Calculated properties

r2SCAN+rVV10 predicts that rhenium-doped 2H-MoSe2 (P63/mmc) at a doping concentration of 2.0×10²¹ cm⁻³ (12.5% of Mo sites) (bulk layered crystal, periodic array of neutral dopants, at the undoped r2SCAN+rVV10 lattice, site symmetry -6m2) (remark: not checked against measurements) has a mean nearest-neighbour distance of rhenium of 2.510 Å, a Re off-center displacement of 0.00 Å and a mean bond distance between the atom to be replaced and its first neighbours in the perfect host crystal of 2.530 Å.